DFT results

compound  space group  case  method  result
cubic Be5Fe  F-43m  +1.5% strain applied along the [001] axis  TM  DOS within ~0.2 eV of E_F 0.499 states/eV per atom; spin polarization ratio near the Fermi energy -68.16 %; max. atomic spin moment m_s 1.519 μB; strain energy per atom 1.259 meV per atom; tension-positive uniaxial stress 3.684 GPa
tetragonal Au4Cd3La  P4/mmm  lattice fixed to that of LaAu4Al3  r²SCAN+D3(BJ)-ATM+SOC  DOS within ~0.2 eV of E_F 0.443 states/eV per atom
Mo3S4Se2  -  sheet  r2SCAN  DOS within ~0.2 eV of E_F 0.219 states/eV per atom; spin polarization ratio near the Fermi energy 55.13 %; max. atomic spin moment m_s 1.122 μB
SrPd2SnP  I4mm  +2.4% biaxial strain in the (001) plane  r2SCAN  DOS within ~0.2 eV of E_F 0.389 states/eV per atom; strain energy per atom 7.439 meV per atom; ⟨σ_∥⟩ (tension positive) 2.479 GPa
1T-NbSe2  P-3m1  uniaxial strain ∥ [1-100]: +2.4%, transverse dimensions constant  rVV10  DOS within ~0.2 eV of E_F 0.683 states/eV per atom; Fermi velocity averaged over the Fermi surface 4.008 10⁵ m/s; strain energy per atom 4.675 meV per atom; tension-positive uniaxial stress 2.616 GPa
orthorhombic AgCuGa3Ni3  Pmm2  -  LDA  DOS within ~0.2 eV of E_F 0.491 states/eV per atom
cubic GeRh2Ti  Fm-3m  -  vdW-DF3-opt2  DOS within ~0.2 eV of E_F 1.350 states/eV per atom; Fermi velocity averaged over the Fermi surface 1.704 10⁵ m/s
tetragonal Al2CoCrRh4  P4/mmm  -  r2SCAN  DOS within ~0.2 eV of E_F 0.494 states/eV per atom; spin polarization ratio near the Fermi energy 46.44 %; max. atomic spin moment m_s 2.491 μB